DFT results

When GeS2O6 (space group No. 14) is calculated with PBE, the lowest zone-centre optic mode frequency (negative when imaginary) is 96.13 1/cm.